Computed values

Task: estimate the r2SCAN result for Ti2NbAs (P4_2/mmc).
Answer: net spin moment 0.00 μB per atom

Q: What does r2SCAN give for Ca3Au3SnAs2 (P-62m)?
A: The net spin moment is 0.00 μB per atom.

Task: estimate the r2SCAN+rVV10 result for Tl2MoO4 (P2_12_12_1).
Answer: net spin moment 0.00 μB per atom

Q: What does r2SCAN give for YRhGa (Pnma)?
A: The net spin moment is 0.00 μB per atom.

Task: estimate the r2SCAN result for Na13Sn3Te2 (I4/mmm).
Answer: net spin moment 0.00 μB per atom

Task: estimate the r2SCAN result for LaCu2Si2 (I4/mmm).
Answer: net spin moment 0.00 μB per atom

Task: estimate the r2SCAN result for CaNiAs (P6_3/mmc) (remark: the magnetic order is undecided).
Answer: net spin moment 0.07 μB per atom

Task: estimate the r2SCAN result for Be4H3Cl5 (P2).
Answer: net spin moment 0.00 μB per atom

Task: estimate the r2SCAN+rVV10 result for Cs2NiP2 (Cmcm).
Answer: net spin moment 0.00 μB per atom

Task: estimate the r2SCAN result for Pb2WO5 (Cc).
Answer: net spin moment 0.00 μB per atom

Q: What does r2SCAN+rVV10 give for Cs2TiN2 (Ibam)?
A: The net spin moment is 0.00 μB per atom.

Q: What does r2SCAN give for LiSi8 (I-42m)?
A: The net spin moment is 0.00 μB per atom.